Computed values

With r2SCAN meta-GGA, we obtain for the (010) surface of CaTa2O6 (Pnma) (ending in half a plane of CaO2 over O, from the bulk band edges) an IP of 7.16 eV.
Calculations on a random alloy of MoS1.487O0.513 (R3m) with r²SCAN+rVV10 yield a mean Mo–S NN distance of 2.40 Å and a mean Mo–O NN distance of 2.05 Å.
Calculations on F on Te's site in SnTe (Pnma) with r²SCAN+rVV10 with HSE06 band edges yield a (0/+) donor level above the valence band of 0.46 eV and a (0/+) donor level below the conduction band of 0.00 eV.
With HSE06 hybrid DFT, we obtain for the Al vacancy in Al2CS (I-42d, tetragonal) (remark: further charges may be stable) a (2+/3+) triple donor level above the valence band of 0.31 eV, a (2+/3+) triple donor level below the conduction band of 2.22 eV, a (+/2+) double donor level above the valence band of 0.88 eV, a (+/2+) double donor level below the conduction band of 1.65 eV, a (−/+) transition level above the valence band of 1.33 eV and a (−/+) transition level below the conduction band of 1.19 eV.